Computed values

We ran r²SCAN on Ni₂RhZnN (#123) and found that its permittivity at 633 nm (ε1) is -0.75 and its permittivity at 633 nm (ε2) is 13.
We ran r²SCAN on Er₂CdGe₂ (#127) and found that its permittivity at 633 nm (ε1) is 11 and its permittivity at 633 nm (ε2) is 18.
When Lu₅In₃O (#140) is calculated with r²SCAN, the permittivity at 633 nm (ε1) is -5.2 and the permittivity at 633 nm (ε2) is 18.
When ScTiCu₄ZnAl (#123) is calculated with r²SCAN, the permittivity at 633 nm (ε1) is -1.1 and the permittivity at 633 nm (ε2) is 12.
We ran r²SCAN on BaIr₄Ge₆ (#121) and found that its permittivity at 633 nm (ε1) is 17 and its permittivity at 633 nm (ε2) is 17.
When LaCu₂Al₉ (#141) is calculated with r²SCAN, the permittivity at 633 nm (ε1) is -26 and the permittivity at 633 nm (ε2) is 26.
We ran r²SCAN+rVV10 on Nb2PdTe6 (C2/m) and found that its permittivity at 633 nm (ε1) is 10 and its permittivity at 633 nm (ε2) is 14.
We ran r²SCAN on CaMg5Au2 (Immm) and found that its permittivity at 633 nm (ε1) is -17 and its permittivity at 633 nm (ε2) is 12.